Simulation summary

Q: What does DFT (PBEsol) give for V<sub>13</sub>Co<sub>3</sub> [P4/mmm]?
A: The ρ is 7.125 g/cm3, the average distance from each atom to its closest neighbor is 2.507 Å, the cell parameter a is 5.783 Å, the unit-cell parameter c is 5.847 Å and the avg. NN distance at the Co site (8 neighbors) is 2.509 Å.

Task: estimate the DFT (PBEsol) result for Ag<sub>2</sub>H<sub>2</sub>OTe [Pm].
Answer: ρ 5.963 g/cm3, average distance from each atom to its closest neighbor 1.618 Å, cell parameter a 4.382 Å, cell parameter along the b axis 4.606 Å, unit-cell parameter c 5.152 Å and cell angle beta (conventional cell) 104.6 deg

Task: estimate the DFT (PBEsol) result for HfZrNb2Si8 [Imm2].
Answer: ρ 6.108 g/cm3, average distance from each atom to its closest neighbor 2.537 Å, cell parameter a 3.603 Å, cell parameter along the b axis 7.239 Å, unit-cell parameter c 14.18 Å and avg. NN distance at the Zr site (10 neighbors) 2.764 Å

Q: What does DFT (r2SCAN) give for RbWP<sub>2</sub>F [P4/mmm]?
A: The ρ is 5.777 g/cm3, the average distance from each atom to its closest neighbor is 2.507 Å, the cell parameter a is 4.698 Å and the avg. NN distance at the P site (2 neighbors) is 2.349 Å.

Q: What does DFT (PBE) give for GaAlAs<sub>2</sub> [P3m1]?
A: The ρ is 4.327 g/cm3, the average distance from each atom to its closest neighbor is 2.483 Å, the cell parameter a is 4.049 Å, the unit-cell parameter c is 19.99 Å and the avg. NN distance at the As site (4 neighbors) is 2.486 Å.

Task: estimate the DFT (LDA) result for fluorite-type CoSi<sub>2</sub> [Fm-3m] (uniaxial strain ε = +1.5% along [110]).
Answer: ρ 5.184 g/cm3, average distance from each atom to its closest neighbor 2.283 Å, shortest bond length from Co to its first coordination sphere 2.283 Å, maximum distance from Co to its first-shell neighbors 2.293 Å and strain averaged over the two transverse directions -0.471 %
When unstrained CoSi2 (cubic, Fm-3m) is measured, the density is 4.9 g/cm³ (298 K).

Task: estimate the DFT (PBEsol) result for Ba<sub>2</sub>HfPbO<sub>6</sub> [P4/mmm].
Answer: ρ 8.377 g/cm3, average distance from each atom to its closest neighbor 2.260 Å, cell parameter a 4.220 Å, unit-cell parameter c 8.420 Å and avg. NN distance at the Hf site (6 neighbors) 2.087 Å

Q: What does DFT (PBE) give for Cd2BiAsS6 [P-31m]?
A: The ρ is 4.506 g/cm3, the average distance from each atom to its closest neighbor is 2.530 Å, the cell parameter a is 6.624 Å, the unit-cell parameter c is 6.800 Å and the d<sub>avg</sub> (S site to first-shell neighbours) is 2.652 Å.

Task: estimate the DFT (PBEsol) result for Fe<sub>2</sub>Pt<sub>2</sub>Ni [I4mm].
Answer: ρ 14.61 g/cm3, average distance from each atom to its closest neighbor 2.479 Å, cell parameter a 2.793 Å, unit-cell parameter c 16.33 Å and avg. NN distance at the Pt site (14 neighbors) 2.829 Å

Q: What does PBE+D3(BJ) give for HfMoSe4 [P-3m1]?
A: The ρ is 7.477 g/cm3, the average distance from each atom to its closest neighbor is 2.603 Å, the cell parameter a is 3.455 Å, the unit-cell parameter c is 25.36 Å and the avg. NN distance at the Hf site (6 neighbors) is 2.640 Å.

Q: What does DFT (PBEsol) give for PrAs [Fm-3m]?
A: The ρ is 6.919 g/cm3, the average distance from each atom to its closest neighbor is 2.959 Å, the cell parameter a is 5.917 Å and the avg. NN distance at the Pr site (6 neighbors) is 2.959 Å.
In experiments on it, the density is 6.606 g/cm³ (NaCl type) and a = 6.009 Å (NaCl type).

Task: estimate the DFT (PBE) result for ScLuAl<sub>2</sub>O<sub>6</sub> [R3].
Answer: ρ 5.763 g/cm3, average distance from each atom to its closest neighbor 1.952 Å, cell parameter a 5.135 Å, unit-cell parameter c 14.00 Å and avg. NN distance at the Lu site (6 neighbors) 2.227 Å

Task: estimate the DFT (PBEsol) result for VSi<sub>5</sub>C<sub>6</sub> [P3m1] (AFM, alternating (0001) planes).
Answer: ρ 3.455 g/cm3 and average distance from each atom to its closest neighbor 1.892 Å

Q: What does DFT (PBE) give for AgReO4 [I41/a]?
A: The ρ is 6.617 g/cm3, the cell parameter a is 5.575 Å, the unit-cell parameter c is 11.57 Å and the avg. NN distance at the Ag site (8 neighbors) is 2.657 Å.
In experiments on it, the density is 7.05 g/cm³ (298 K) and a = 5.35 Å (scheelite type).

Task: estimate the DFT (PBEsol) result for Cs<sub>2</sub>Al<sub>2</sub>Br<sub>3</sub>Cl<sub>3</sub> [Fmm2].
Answer: ρ 3.657 g/cm3, average distance from each atom to its closest neighbor 2.716 Å, cell parameter a 10.35 Å, cell parameter along the b axis 10.89 Å, unit-cell parameter c 10.73 Å and avg. NN distance at the Al site (6 neighbors) 2.665 Å

Q: What does rev-vdW-DF2 give for PbHgSe2 [P3m1]?
A: The ρ is 8.167 g/cm3, the average distance from each atom to its closest neighbor is 2.796 Å, the cell parameter a is 4.200 Å, the unit-cell parameter c is 15.06 Å and the d<sub>avg</sub> (Hg site to first-shell neighbours) is 2.841 Å.

Task: estimate the PBE+D3(BJ) result for CuInBr<sub>4</sub> [C2/m].
Answer: ρ 5.145 g/cm3, average distance from each atom to its closest neighbor 2.667 Å, cell parameter a 12.60 Å, cell parameter along the b axis 3.890 Å, unit-cell parameter c 6.663 Å and cell angle beta (conventional cell) 100.1 deg

Task: estimate the DFT (PBEsol) result for TaNbP<sub>2</sub> [P-6].
Answer: ρ 7.907 g/cm3, average distance from each atom to its closest neighbor 2.426 Å, cell parameter a 6.125 Å, unit-cell parameter c 6.512 Å and avg. NN distance at the P site (5 neighbors) 2.477 Å

Task: estimate the DFT (PBEsol) result for ZrTiSi<sub>2</sub> [Cmmm].
Answer: ρ 5.123 g/cm3, average distance from each atom to its closest neighbor 2.635 Å, cell parameter a 3.753 Å, cell parameter along the b axis 4.427 Å, unit-cell parameter c 7.619 Å and avg. NN distance at the Zr site (12 neighbors) 2.883 Å

Task: estimate the DFT (PBE) result for cubic Laves phase ScIr<sub>2</sub> (under biaxial strain of +0.8% in the (110) plane).
Answer: ρ 13.90 g/cm3, average distance from each atom to its closest neighbor 2.765 Å, shortest bond length from Ir to its first coordination sphere 2.602 Å, maximum distance from Ir to its first-shell neighbors 2.639 Å and strain perpendicular to the (110) plane -0.615 %

Q: What does DFT (PBEsol) give for clausthalite (PbSe) (under biaxial strain of +0.8% in the (110) plane)?
A: The ρ is 8.295 g/cm3, the average distance from each atom to its closest neighbor is 3.053 Å, the shortest bond length from Se to its first coordination sphere is 3.053 Å, the maximum distance from Se to its first-shell neighbors is 3.074 Å and the strain perpendicular to the (110) plane is -0.588 %.
As measured, unstrained PbSe (Fm-3m) has a density of 8.15 g/cm³ (300 K).

Task: estimate the DFT (PBEsol) result for BaSrZr2O6 [Fm-3m].
Answer: ρ 5.835 g/cm3, average distance from each atom to its closest neighbor 2.248 Å, cell parameter a 8.306 Å and avg. NN distance at the Zr site (6 neighbors) 2.076 Å

Task: estimate the DFT (PBEsol) result for MnAl [Pm-3m].
Answer: ρ 5.496 g/cm3, average distance from each atom to its closest neighbor 2.524 Å, cell parameter a 2.914 Å and avg. NN distance at the Al site (8 neighbors) 2.524 Å
In experiments on it, a = 2.98 Å (CsCl type). In experiments on MnAl (τ (L1_0), P4/mmm), the density is 5.2 g/cm³.

Q: What does DFT (PBE) give for TiWRuPt [P4mm]?
A: The ρ is 14.03 g/cm3, the average distance from each atom to its closest neighbor is 2.601 Å, the cell parameter a is 3.235 Å, the unit-cell parameter c is 5.969 Å and the avg. NN distance at the Pt site (14 neighbors) is 2.926 Å.

Task: estimate the DFT (PBEsol) result for Sr<sub>2</sub>TiZrO<sub>6</sub> [I4/m].
Answer: ρ 5.340 g/cm3, average distance from each atom to its closest neighbor 2.099 Å, cell parameter a 5.619 Å, unit-cell parameter c 8.084 Å and avg. NN distance at the Zr site (6 neighbors) 2.078 Å

Q: What does DFT (PBE) give for TiTaAl<sub>2</sub> [P4/mmm]?
A: The ρ is 7.153 g/cm3, the average distance from each atom to its closest neighbor is 2.829 Å, the cell parameter a is 4.001 Å, the unit-cell parameter c is 4.100 Å and the avg. NN distance at the Al site (12 neighbors) is 2.853 Å.

Task: estimate the DFT (PBE) result for ZnHgSeTe [P3m1].
Answer: ρ 6.525 g/cm3, average distance from each atom to its closest neighbor 2.646 Å, cell parameter a 4.367 Å, unit-cell parameter c 7.281 Å and avg. NN distance at the Zn site (4 neighbors) 2.628 Å

Q: What does DFT (PBE) give for Nb2Co3Ag [R-3m]?
A: The ρ is 9.100 g/cm3, the average distance from each atom to its closest neighbor is 2.579 Å, the cell parameter a is 4.859 Å and the avg. NN distance at the Nb site (16 neighbors) is 2.940 Å.

Task: estimate the DFT (PBE) result for cubic BaPbO<sub>3</sub> [Pm-3m].
Answer: ρ 7.916 g/cm3, average distance from each atom to its closest neighbor 2.355 Å, cell parameter a 4.350 Å and avg. NN distance at the Pb site (6 neighbors) 2.175 Å
Measurements on BaPbO3 (Pm-3m) find a density of 8.3 g/cm³ (perovskite) and a = 4.262 Å (cubic perovskite).

Task: estimate the DFT (PBE) result for rock-salt LiCl [Fm-3m].
Answer: ρ 2.061 g/cm3, average distance from each atom to its closest neighbor 2.575 Å, cell parameter a 5.151 Å and avg. NN distance at the Li site (6 neighbors) 2.575 Å
Experiment gives it a density of 2.068 g/cm³ (rock-salt, 298 K) and a = 5.15 Å (rock salt).

Q: What does DFT (PBEsol) give for BaCaHf2O6 [P4/mmm]?
A: The ρ is 7.579 g/cm3, the average distance from each atom to its closest neighbor is 2.207 Å, the cell parameter a is 4.104 Å, the unit-cell parameter c is 8.203 Å and the avg. NN distance at the Hf site (6 neighbors) is 2.052 Å.

Task: estimate the DFT (PBE) result for Nb<sub>6</sub>AlSiC<sub>4</sub> [P-6m2].
Answer: ρ 6.891 g/cm3, average distance from each atom to its closest neighbor 2.298 Å, cell parameter a 3.132 Å, unit-cell parameter c 18.73 Å and d<sub>avg</sub> (Nb site to first-shell neighbours) 2.215 Å